{"formula": "Ga1 In1 O4 Zn1", "sg": "No. 160", "case": "[11-20] axis strained uniaxially by -4.5%", "xc": "r²SCAN", "computed energy band gap [eV]": 1.67, "expt.": "unstrained Ga1 In1 O4 Zn1 (R-3m): band gap 3.5 eV (single crystal)"}
{"formula": "In1 Mg2 Nb1 O6", "sg": "No. 146", "xc": "HSE06", "computed energy band gap [eV]": 4.97}